Computed values

Calculations on La2RhPdB2N2 (space group P-4m2) with TM yield a volume of 14.0 Å³ per atom.

Calculations on AsCe2Cl2I (space group P4mm, tetragonal) with PET-OMat-S (machine-learned potential) yield a volume of 26.8 Å³ per atom.